Simulation summary

At the r²SCAN+rVV10, with independent particles level, B3 MgS (gap: own, wavelength: 633, height: 127) shows a maximum principal index of refraction at λ = 633 nm of 2.07.